| compound | symmetry | case | theory | result |
|---|---|---|---|---|
| Li4Sn3Se8 | R-3m, no. 166 | - | r2SCAN meta-GGA | bulk modulus 38 GPa |
| BaAu | Pnma, no. 62 | - | r2SCAN meta-GGA | density 8.29 g/cm³; energy above competing phases -32 meV/atom; cohesive energy 3.51 eV/atom; states at Fermi level 0.63 per eV per atom |
| (20-21) Nb2IrAl3 surface | P63/mmc, no. 194 | - | r2SCAN meta-GGA | surface energy 2.25 J/m² |
| MgNi3Rh3P4 | P-6m2, no. 187 | - | DFT (PBEsol) | magnetic moment 0.00 μB per atom |
| Ca2AlTaO6 | P21/c, no. 14 | - | r2SCAN meta-GGA | formation energy -3.38 eV per atom |
| Cu12AuO4(PO4)3 | Cm | - | r2SCAN meta-GGA | density 5.67 g/cm³; energy above competing phases 178 meV/atom; cohesive energy 4.34 eV/atom |
| Ho8Pd20Ga42H | P1, no. 1 | spin-paired calculation | r2SCAN meta-GGA | volume 16.6 Å³ per atom |
| CuZnGaSe3 | I-42d, no. 122 | - | r2SCAN+rVV10 | calculated least direct gap 0.81 eV; calculated band gap with spin-orbit coupling 0.78 eV |